First-principles data

Formula  Space group  Case  Functional  Remark  Result
a 6-atom Co cluster on bare cubic TaN(100), distorted  -  lowest heaped or upright form  DFT-PBEsol  the program warned about an electronic state; a soft, vacancy-free slab, unlike the real crystal  shortest Co-Co distance within the cluster 2.27 Å; shortest distance to a surface N atom 1.85 Å; net Bader charge on the cluster -0.69 e; net Hirshfeld spin moment on the cluster 7.2 μB; adhesion energy against the free cluster frozen in this shape (positive if bound) 11.10 eV
wurtzite aluminium nitride  #186  O interstitial migration, path: the lowest for long-range travel within one plane, charge -2  DFT-HSE06  not checked against measurements  migration barrier 1.18 eV; migration volume (positive if pressure raises the barrier) 2.6 Å³; slope of the migration barrier with tensile biaxial strain in the (001) plane -72 meV/%; slope of the migration barrier with tensile strain under uniaxial stress along [100] (minimum over orientations) -81 meV/%; slope of the migration barrier with tensile strain under uniaxial stress along [100] (maximum over orientations) 27 meV/%
amorphous HfO2 bearing 6.7 fluorine atoms per square nanometer  -  surface Hf atom (bonded to 5 O and F; 3.2 Å below the surface's top heavy atom; one of 2 alike)  PBEsol ΔSCF on r2SCAN+rVV10 geometries  its lab check passed, but had no case like this; one small patch, and a learned potential made the glass; the surface is metastable, as it has a lower form; less sure for a transition metal in a compound  core-level Hf 4f7/2 binding-energy shift (relative to the substrate's own line) 0.60 eV
gas-phase reaction Ta(NMe2)5 + H2O → Ta(NMe2)4(OH) + HNMe2  -  -  PBE0-D3(BJ)  not checked against measurements  reaction enthalpy at 298 K -46.8 kJ/mol; reaction entropy at 298 K and 1 bar 42 J/(mol K)
amorphous InGaZnO4 (cooled at 3 K/ps)  -  Ga atom (bonded to 5 O; to 4 O without the defect; 2.39 Å from the defect) at interstitial H (charge -1; as a hydroxyl; nearest metals Ga at 2.4 Å, In at 2.5 Å, In at 2.8 Å, In at 3.2 Å and Zn at 3.3 Å)  HSE06 on r2SCAN geometries  such values missed their lab check; a learned potential made the glass; it may ionize in a larger cell; metals trap two of the electrons, and in HSE06 such forms are almost never as stable as charge +1; includes a lasting rearrangement of the glass  quadrupole coupling C_Q of ⁷¹Ga -11.7 MHz
missing O atom near the interface of a Si4O5N2 film on Si(001)  -  2-coordinated site (all Si) in amorphous Si4O5N2, 2.8 Å away from interface 1  DFT-HSE06  one site in one model; this method missed its lab check  isotropic Si-29 hyperfine coupling of the atom with the most spin (charge state +1) -980.7 MHz
an isolated pair of neutral Hf and Bi atoms  -  lowest electronic state found, classical scattering by the repulsive part of the potential, by centre-of-mass energy  scalar-relativistic MP2  not checked against measurements  momentum-transfer cross section (at 100 eV) 6.04 Å²
Ga1 Li2 Pd1  #216  -  DFT-r2SCAN  not checked against measurements  share of the projected density of states at the Fermi level (Ga p orbitals) 57 %
Rh65O35 in the amorphous state  -  static configuration from a melt quench  LDA + Kubo-Greenwood on PBEsol geometries  the same calculation in r2SCAN missed its lab check on glasses; a learned potential made the glass  residual resistivity 141 μΩ cm
amorphous indium gallium zinc oxide with an atomic ratio of In:Ga:Zn = 1:1:2  -  O atom (bonded to 1 Ga and 2 Zn at 1.80 to 1.89 Å), no defects, quench #3  DFT-r2SCAN  such values missed their lab check; a learned potential made the glass  quadrupole coupling C_Q of ¹⁷O 4.83 MHz; field-gradient asymmetry η 0.53
perovskite phase of CaHfO3  -  epitaxial (110) film, 0% in-plane biaxial strain, P-1 symmetry  DD-PBE0 on r2SCAN+rVV10 geometries  not checked against measurements  calculated band gap 6.63 eV
aqueous GeH(SiH3)F-SiH3 + F⁻ reaction (Ge–Si cleavage, SiGe cluster model)  -  3 additional explicit waters, etchant concentration 1 mol/L, direct mechanism with no adduct formation, alternative to the lowest-energy path located  ωB97M-V/SMD//B3LYP-D4  this method missed its lab check; rough, as a constrained structure stands in for a saddle; ωB97M-V's barriers for Ge and SiGe are far above those from measured etch rates  Gibbs energy barrier at 25 °C (largest rise from the reactants or any minimum reached first) 143.3 kJ/mol